First-principles data

## DyCrO4 zircon, (100) surface, terminated by O over DyCrO2
r2SCAN results
remark: 4f moments left out
μ_loc (topmost Cr atoms): 0.64 μ_B

## Mn3ZnC [Pm-3m], (110) surface, terminated by half a plane of Mn over MnZnC
r2SCAN results
μ_loc (topmost Mn atoms): 3.57 μ_B

## Sr2Cu3O4Cl2 [I4/mmm], (103) surface, terminated by half a plane of Cu over O2Cl
r2SCAN results
μ_loc (topmost Cu atoms): 0.05 μ_B

## V5CrSi2 [P-4m2], (001) surface, terminated by half a plane of V over V2Si
r2SCAN results
μ_loc (topmost V atoms): 1.81 μ_B

## NiSeO3 [Pnma], (001) surface, ending in O over 2 O
r2SCAN+U results
μ_loc (topmost Ni atoms): 1.64 μ_B

## Rb3MnH5 [I4/mcm], (110) surface, terminated by half a plane of Rb2H2 over Rb
r2SCAN results
μ_loc (topmost Mn atoms): 3.41 μ_B

## Sc5Rh [C2/m], (100) surface, terminated by Sc over Sc and ScRh
r2SCAN results
μ_loc (topmost Sc atoms): 0.18 μ_B

## perovskite ScCrO3, (001) surface, terminated by 2 O over O
r2SCAN+U results
μ_loc (topmost Cr atoms): 2.30 μ_B

## Ca2Fe9O13 [C2/m], (001) surface, terminated by half a plane of O over Fe
r2SCAN results
μ_loc (topmost Fe atoms): 3.39 μ_B

## Ca2MnHfO6 [P21/c], (10-1) surface, ending in O over O and O
r2SCAN+U results
μ_loc (topmost Mn atoms): 2.43 μ_B

## ZrVO4 [P2/c], (001) surface, terminated by O over O and ZrV
r2SCAN+U results
μ_loc (topmost V atoms): 0.72 μ_B

## MnGe2F6 [P21/c], (010) surface, ending in Ge over F, F and F
r2SCAN+U results
μ_loc (topmost Mn atoms): 4.20 μ_B